{"formula": "gas-phase reaction Rh(acac)(chd) → Rh(chd) + acac", "case": "acac: acetylacetonato, chd: 1,3-cyclohexadiene", "xc": "a collision-limit estimate on PBE0-D3(BJ)", "remark": "not checked against measurements; a structure keeps a stray imaginary mode", "log10 of the upper-bound first-order rate constant (s⁻¹) in the high-pressure limit at 200 °C": -26.2, "log10 of the upper-bound first-order rate constant (s⁻¹) in the high-pressure limit at 300 °C": -17.9, "log10 of the upper-bound first-order rate constant (s⁻¹) in the high-pressure limit at 400 °C": -12.0}
{"formula": "the reaction Ru(EtCp)* + O* → Ru(cyclo[C(CH2CH3)CCHCHCH])* + OH* on Ru(10-15)", "xc": "r2SCAN+rVV10//rev-vdW-DF2", "remark": "this method puts whole depositions too far uphill", "reaction energy with each species adsorbed separately [eV]": 0.54}
{"formula": "gas-phase dissociation SnCl3(NHtBu) → SnCl2(NHtBu) + Cl", "xc": "B2GP-PLYP-D3(BJ)//ωB97X-D3(BJ)", "remark": "not checked against measurements", "energy required to break the bond at T = 0 K [eV]": 3.51}
{"formula": "Co", "sg": "P63/mmc", "case": "free-standing 0.85 nm diameter [0001] nanowire, 22 atoms per repeat", "xc": "GGA-PBEsol", "remark": "this method missed its lab check on elements' work functions", "workfunction ϕ [eV]": 4.47}
{"formula": "β-N4Si3", "sg": "P63/m, #176", "case": "magnesium–carbon complex (Mg_Si–C_Si), charge -1, C1 symmetry, local vibrational mode: the 3rd highest of 3 found about its light atoms, mostly of atoms other than the defect's C, in a phonon gap", "xc": "PBEsol at r2SCAN's lattice", "remark": "its lab check passed, but had no case like this; further local modes may be missing; may lie within the host's longitudinal optical band", "wave number within the harmonic approximation [cm⁻¹]": 774}
{"formula": "low-density a-InGaZnO4 (ρ = 5.53 g/cm³)", "case": "O atom (bonded to 2 In and 1 Ga at 1.86 to 2.16 Å), defect-free, melt-quenched sample 1", "xc": "r²SCAN", "remark": "such values missed their lab check; a learned potential made the glass", "¹⁷O quadrupolar coupling constant C_Q [MHz]": 5.27, "quadrupole asymmetry parameter η": 0.70}
{"formula": "AlH3(N(CH3)3) adsorbed on Al/Ni-terminated NiAl(110) precovered with 1.2 acac per nm²", "case": "1.64 nm² cell, acac: acetylacetonate", "xc": "optB88-vdW//rev-vdW-DF2", "remark": "the same calculation in rev-vdW-DF2 missed its lab check on clean surfaces", "adsorption energy E_ads (negative = bound) [eV]": -1.85}
{"formula": "α-quartz SiO2", "sg": "P3221", "case": "P on Si's site next to a vacancy of Si, charge 0, spin 1/2, about C1 symmetry, nucleus: Si with 4 O at 1.60 to 1.62 Å, 3.59 Å from the atom with the most spin", "xc": "PBEsol on HSE06 geometries", "remark": "the isotropic part lacks core polarization", "Si-29 contact hyperfine constant [MHz]": -0.18, "²⁹Si anisotropic hyperfine parameter b (with A∥ = a + 2b) [MHz]": -0.29}
{"formula": "reaction Rh(C2H4)2(Cp)* + O* → Rh(C2H4)2* + cyclo[CH(O)CHCHCHCH]* on Rh(211)", "xc": "RPBE//rev-vdW-DF2", "remark": "this method puts whole depositions too far uphill; a pose with a barely broken bond is lower", "reaction energy with each species adsorbed separately [eV]": -1.09}
{"formula": "zinc blende ZnO with uncompensated vacancies on 4.17% of the O sites", "case": "Zn48O46 cell at its equilibrium lattice parameters", "xc": "GGA-PBEsol", "remark": "not checked against measurements", "unit-cell dimension a [Å]": 4.519}
{"formula": "clean, flat bcc Mo(100) surface", "case": "slab cell with in-plane area A = 159 Å^2", "xc": "LAK + Boltzmann transport", "remark": "the same calculation in r2SCAN missed its lab check; the bare face reconstructs in this cell", "drift-momentum loss fraction 1 − p on electron scattering (specular = 0)": 0.631, "Δρ·d per surface, thick-film limit [μΩ cm nm]": 8.49, "1 - p, unrelaxed (0 for a specular surface)": 0.696, "resistivity increase due to surface scattering times film thickness, per surface, for thick films with specularity set to zero [μΩ cm nm]": 13.44}
{"formula": "helium–mercury neutral-atom pair in isolation", "case": "spin-polarized (unrestricted), lowest state found", "xc": "scalar-relativistic r2SCAN", "expectation value of the total spin-squared operator S² at r = 1.4 Å": 0.00, "expectation value of the total spin-squared operator S² at r = 1.5 Å": 0.00, "expectation value of the total spin-squared operator S² at r = 1.6 Å": 0.00, "expectation value of the total spin-squared operator S² at r = 1.8 Å": 0.00, "expectation value of the total spin-squared operator S² at r = 2 Å": 0.00, "expectation value of the total spin-squared operator S² at r = 2.2 Å": 0.00}
{"formula": "a-In–Ga–Zn–O with cation ratio In:Ga:Zn = 3:1:1", "case": "In atom (neighbours O at 2.03, 2.08, 2.20 and 2.36 Å; H at 1.86 Å; nearest metal In at 3.09 Å; 1.86 Å from the defect) at an O vacancy holding two H (charge +2; as one H on metal and a hydroxyl; the missing O was bonded to 2 In and 2 Zn; nearest metals In at 2.0 Å, Zn at 2.2 Å, In at 2.4 Å, Zn at 2.7 Å and Zn at 3.1 Å)", "xc": "HSE06 ΔSCF on r2SCAN geometries", "remark": "not checked against measurements; a learned potential made the glass; without the cell's charged background, about 0.2 eV higher per unit of positive charge", "In 3d core-level binding energy shift relative to the In average in the defect-free film [eV]": 0.52}
{"formula": "hydrogenated amorphous carbon with 36 atomic percent hydrogen (simulated as C96H54)", "case": "one CO molecule, at the bottleneck of one simulation cell, centered 1.78 Å from the nearest atom of the unperturbed glass, shortest guest–host contact C···H 1.85 Å", "xc": "rev-vdW-DF2 on r2SCAN+rVV10 geometries", "remark": "not checked against measurements; the glass is a bond-switching model; for the intact gas, which may also react with the glass; a lower path may be missing", "bottleneck energy of the easiest permeation path through the glass, relative to the permeant in vacuum [eV]": 1.17, "diffusion activation energy E_D (maximum along the most favourable pathway through the glass, measured from the most stable site) [eV]": 1.52}
{"formula": "hydroxylated monoclinic ZrO2(-111), with 4.5 bridging OH per nm², carrying the product of O-H* + Ru(tmm)(CO)3 → O-Ru(CO)3(tmm·H)*", "case": "H2 adsorbed, in-plane cell area 1.33 nm²", "xc": "optB88-vdW//r2SCAN+rVV10", "remark": "not checked against measurements", "energy change on adsorption of the intact molecule (negative if bound) [eV]": -0.15}
{"formula": "gas-phase reaction HfCp2Cl2 + cyclo[NHSiH2NHSiH2] → Hf(cyclo[NSiH2NHSiH2])CpCl2 + CpH", "case": "second reactant: a molecular model of a silazane ring of two Si; surface modeled: silicon nitride", "xc": "PW6B95-D3(BJ)//ωB97X-D3(BJ)", "remark": "not checked against measurements; a structure keeps a stray imaginary mode", "Δ_rH(298 K) [kJ/mol]": 51.1}